DFT results

## In2GaAlN4 [Amm2], ε_[100] = +1%, uniaxial
AK13 results
median optical excitation energy: 7.192 eV

## Ca2SiSe4 [P21/m]
MACE-MPA-0+D3(BJ) (machine-learned potential) results
atomic volume: 25 A^3/atom

## NiCuAl4 [P3m1]
MS-B86bl results
electronic density of states near the Fermi level (within about 0.2 eV): 0.338 states/eV per atom

## Y3CoC4 [C2/m]
optB86b-vdW results
remark: doubtful: it includes the strain energy of another functional's geometry
formation energy: -0.4 eV per atom

## AuCl3 [P21/c], at 4 GPa
rev-vdW-DF2 results
remark: doubtful
directional harmonic mean hole mass ⟨1/m_h*⟩⁻¹: 1.181 mₑ

## ScNi2Pt2Au [Imm2], +2.4% biaxial strain in the (001) plane
DFT (r2SCAN) results
remark: doubtful
energy difference ΔE with respect to the unstrained lattice: 13.72 meV atom⁻¹

## AgCu2PO4 [I-42m]
MACE-MPA-0 (machine-learned potential) results
lowest optical phonon frequency at Γ (imaginary shown as negative): -49.59 1/cm

## ZrIrAl [P-62m]
SevenNet-l3i5 (machine-learned potential) results
lowest optical phonon frequency at Γ (imaginary shown as negative): 60.34 1/cm

## Mo2PtNiSi2 [F-43m]
DFT (r2SCAN) results
atomic volume: 16 A^3/atom

## Pb4Sn3S7 [Imm2], -3% uniaxial strain along [100]
HSE12 results
atomic volume: 25 A^3/atom

## YHf4Mn5 [P4/mmm]
PET-OMat-S (machine-learned potential) results
modulus of rigidity (Hill average): 47.57 GPa
VRH Young's modulus: 121.7 GPa
second-order elastic constant C11: 174.1 GPa
second-order elastic constant C12: 60.66 GPa
second-order elastic constant C13: 55.84 GPa
second-order elastic constant C33: 140.3 GPa

## VPt [Pm-3m]
RPA@PBEsol results
remark: doubtful: it includes the strain energy of another functional's geometry
formation energy: -0.3 eV per atom

## Ni4Co4Si3Ge [Pm]
DFT (r2SCAN) results
calculated density: 8.121 g/cm³
nearest-neighbor distance averaged over all atoms: 2.296 angstrom
lattice parameter a: 4.961 angstrom
length of lattice vector b: 3.669 angstrom
lattice constant c: 7.049 angstrom
lattice angle β of the conventional cell: 90.10 deg

## C5H9I4Hg2NO2 [P1]
rVV10 results
lowest optical phonon frequency at Γ (imaginary shown as negative): 18.56 1/cm

## Al6MoO12 [R-3]
hybrid DFT (HSE06) results
remark: doubtful
directional harmonic mean hole mass ⟨1/m_h*⟩⁻¹: 1.005 mₑ

## Cs4Tl4Te4SeS [P-1], ε_biax = -2.25% in the (001) plane
PET-OMat-S+D3(BJ) (machine-learned potential) results
energy difference ΔE with respect to the unstrained lattice: 1.405 meV atom⁻¹
average in-plane normal stress (+ tensile, − compressive): -0.195 GPa